Al3CuPN5 (P-421m) by r2SCAN+rVV10 -> shear modulus 123 GPa, E 312 GPa
BeNi5B2 (I4/mcm) by DFT (r2SCAN) -> ΔHf -0.28 eV/atom